Sr2CoSbO6 (space group P-1) by r²SCAN → atomic volume 12.8 Å³/atom